Simulation summary

formula  functional  remark  defect formation energy at the boundary minus that of the same defect in bulk Al$_{3}$Sc [eV]
diffusion of the Sc self-interstitial along the Σ5 (310)[001] symmetric tilt grain boundary in L12 Al3Sc  DFT-PBEsol  not checked against measurements; the defect's lowest form includes an antisite, and might come apart  -3.47